a-SiO2 slab with 4.1 surface OH per nm², MoOF4 adsorbed on a full inhibitor layer of (dimethylamino)trimethylsilane (bound by SiMe3(NMe2) + H* → SiC3H9* + C2H7N; 2.8 per nm²), 1.45 nm² cell, gas at 10 Pa by transition-state theory on r²SCAN+rVV10 (remark: not checked against measurements; one patch of a glass that a learned potential made; the slab has a lower form; with estimated vibrations) → log10 of the equilibrium fractional coverage by the intact molecule, ignoring reactions (400 °C) -9.0
β-Si3N4(0001) with 6.0 OH and 6.0 NH per nm², tetrakis(dimethylamido)hafnium adsorbed, 1.50 nm² cell, gas at 10 Pa by transition-state theory on ωB97M-V//r²SCAN+rVV10 (remark: not checked against measurements; the slab has a lower form) → log10 of the equilibrium fractional coverage by the intact molecule, ignoring reactions (250 °C) -7.3
clean Ru(0001), (2,4-dimethylpentadienyl)(ethylcyclopentadienyl)ruthenium adsorbed on a full inhibitor layer of (dimethylamino)trimethylsilane (bound by SiMe3(NMe2) → SiC5H14N* + ½ H2; 1.9 per nm²), less one molecule per cell,, 1.57 nm² cell, gas at 10 Pa by transition-state theory on optB88-vdW//r²SCAN+rVV10 (remark: not checked against measurements; with estimated vibrations) → log10 of the equilibrium fractional coverage by the intact molecule, ignoring reactions (250 °C) -3.1
clean W(110), tetrakis(ethylmethylamido)hafnium adsorbed on a full inhibitor layer of butanethiol (bound by BuSH → C4H9* + S* + ½ H2; 2.7 per nm²), 1.48 nm² cell, gas at 10 Pa by transition-state theory on r²SCAN+rVV10 (remark: not checked against measurements; with estimated vibrations) → log10 of the equilibrium fractional coverage by the intact molecule, ignoring reactions (250 °C) -6.9